DFT results

* cubic ordered AlSb₀.₁₂₅As₀.₈₇₅ [F4̄3m, No. 216], Ta substituting for Al, ordered-alloy host, Wyckoff position 16e, coordinated by 4 As atoms (mean bond length 2.48 Å): hybrid DFT (HSE06) d_min(Ta–As), q = +2 2.49 angstrom, Δr(Ta) from the lattice site, q = +2 0.05 angstrom, d_min(Ta–As), q = +1 2.53 angstrom, Δr(Ta) from the lattice site, q = +1 0.03 angstrom, d_min(Ta–As), q = 0 2.55 angstrom, Δr(Ta) from the lattice site, q = 0 0.01 angstrom